Simulation summary

* Ti2SSe2Te [Pm]: r2SCAN+D3(BJ) mean distance from Ti to its 6 nearest neighbours 2.590 Å
* ordered Ti0.5Zr0.5N [C2/m, No. 12]: DFT-PBE mean distance from Ti to its 6 nearest neighbours 2.196 Å